Calculated properties

In7S10 (R32), (11-20) surface, ending in S over 2 S, from the bulk band edges | HSE06 | electron affinity 4.1 eV
Y6Ge3S14 (P3), neutral V_{Ge} defect, Wyckoff 1c, x = 2/3, y = 1/3, z = 0.22, Ge-rich growth | r²SCAN | formation energy -0.7 eV
Pd5SnAs(112) slab (P4/mmm), terminated by 2 Pd, with PdSnAs beneath | r²SCAN | surface energy 1.1 J/m2
SbP5O14 (Pnma), C_{O} defect, Wyckoff 8d, x = 0.12, y = 0.5, z = 0.68 | HSE06 | transition level above valence band (+2/+1) 1.38 eV | transition level below conduction band (+2/+1) 4.94 eV | transition level above valence band (-1/-2) 3.32 eV | transition level below conduction band (-1/-2) 3.00 eV
Ag2Ti4O9 (C2/m), V_{Ti} defect, Wyckoff 4i, at 0.3 0 0.61 in direct coordinates | r²SCAN with HSE06 band edges (remark: further charges may be stable) | transition level above valence band (-3/-4) 1.42 eV | transition level below conduction band (-3/-4) 1.75 eV
monoclinic Ga2O3, (Al_{Ga} + Ga_{i}) complex | HSE06 | net spin moment (charge +3) 0 μB | net spin moment (charge +1) 0 μB
BiO(IO3) (Pca21) | r²SCAN+rVV10 | energy above hull 0.0 meV/atom | cohesive energy 3.43 eV/atom | density 7.52 g/cm³ | formation energy with spin-orbit coupling -0.768 eV/atom
BaZn3Sn4O12 (Im-3), N_{O} defect | DD-RSH-CAM | transition level above valence band (+2/0) 1.95 eV | transition level below conduction band (+2/0) 2.16 eV | transition level above valence band (0/-1) 3.13 eV | transition level below conduction band (0/-1) 0.98 eV
ordered SrSe0.2S0.8 (C2/m), V_{S} defect, 4i site, fractional coordinates 0.4, 0, 0.1, growth regime where this defect forms most readily | r²SCAN+rVV10 with HSE06 band edges (remark: further charges may be stable) | formation energy with Fermi level at valence band top (charge +2) -3.79 eV | formation energy with Fermi level at valence band top (charge +1) -2.31 eV | formation energy with Fermi level at valence band top (charge 0) 0.46 eV
SmRh2B2C(112) slab (I4/mmm), B-terminated, with SmRh2C beneath | r²SCAN | work function 4.2 eV
Sr2ZnSbP (P2_1/m), V_{Sb} defect | r²SCAN+rVV10 with HSE06 band edges (remark: further charges may be stable) | transition level above valence band (+1/0) 0.96 eV | transition level below conduction band (+1/0) 0.03 eV
Hf5Te4(310) slab (I4/m), terminated by Te (out of HfTe), with Hf, Te, Hf (out of HfTe) and Hf beneath | r²SCAN | work function 3.4 eV
Ba2YGaTe5 (Cmc21), Te vacancy, site 4a at 0 0.5 0.92 | r²SCAN+rVV10 with HSE06 band edges (remark: further charges may be stable) | transition level above valence band (+2/0) 0.36 eV | transition level below conduction band (+2/0) 0.72 eV
Zn3Te2Se (Cc), Te_{Zn} defect, 4a position with (x, y, z) = (0.03, 0.42, 0.02) | r²SCAN+rVV10 with HSE06 band edges | unpaired electrons (charge +2) 0.00 | unpaired electrons (charge +1) 1 | unpaired electrons (charge 0) 0.00 | unpaired electrons (charge -1) 1 | unpaired electrons (charge -2) 0.00
wurtzite BeSe (P6_3mc), F_{Se} defect | HSE06 (remark: further charges may be stable) | transition level above valence band (+1/-1) 2.80 eV | transition level below conduction band (+1/-1) 1.32 eV
Pt3Ge(001) slab (I4/mcm), terminated by 2 Pt, with PtGe beneath | r²SCAN | work function 5.3 eV